DFT results

We ran WC on KTaO3 (space group Pm-3m) (started as P4mm) (remark: doubtful: it includes the strain energy of another functional's geometry) and found that its structural energy difference relative to the Pm-3m form is -0.02 meV/atom. We ran RPA@r2SCAN on tetragonal Ti3In intermetallic (space group I4/mmm, No. 139) and found that its structural energy difference relative to the Pm-3m form is -22.47 meV/atom.